Simulation summary

The (001) surface of TmRhGe (Pnma) (ending in Tm over Ge) was studied in r²SCAN, where its specific surface energy equals 1.76 J/m^2.
The (0001) surface of BaYPd2As2 (P-3m1) (ending in half a plane of Ba over PdAs) was studied in r²SCAN, where its specific surface energy equals 0.98 J/m^2.
The (0001) face of trigonal PdMnTeO6 (P-31c, no. 163) (terminated by half a plane of Mn over 3 O) was studied in r²SCAN+U, where its specific surface energy equals 0.76 J/m^2.
The (100) surface of LuCu5 (F-43m) (ending in half a plane of Cu over 2 Cu) was studied in r²SCAN, where its specific surface energy equals 1.60 J/m^2.
Within r²SCAN+U+rVV10, the (10-10) surface of CoBr2 (P-3m1) (ending in Br over Co) is found to have a specific surface energy of 0.35 J/m^2.
Within r²SCAN, the (110) face of triclinic Ru2Sr3O9 (P-1, no. 2) (terminated by O over Sr2O4, O and 2 O) is found to have a specific surface energy of 0.60 J/m^2.
The (110) face of hieratite (K2SiF6) (terminated by 2 F over K2SiF2) was studied in r²SCAN, where its specific surface energy equals 0.23 J/m^2.
Within r²SCAN, the (100) face of cubic Zn13Ba (Fm-3c, no. 226) (terminated by half a plane of Ba over 2 Zn) is found to have a specific surface energy of 1.08 J/m^2.
Within r²SCAN, the (110) face of L12 Al3Ho (terminated by half a plane of Al over HoAl) is found to have a specific surface energy of 1.49 J/m^2.
Within r²SCAN+rVV10, the (100) face of orthorhombic CdHg2S3 (Cmc21, no. 36) (terminated by HgS over CdS) is found to have a specific surface energy of 0.32 J/m^2.
Within r²SCAN, the (102) face of tetragonal Al4Ga2PdY (P4/mmm, no. 123) (terminated by Al over Ga) is found to have a specific surface energy of 1.08 J/m^2.
The (110) face of orthorhombic Tl2MnF5·H2O (Cmcm, no. 63) (terminated by half a plane of Tl over O) was studied in r²SCAN+U+rVV10, where its specific surface energy equals 0.28 J/m^2.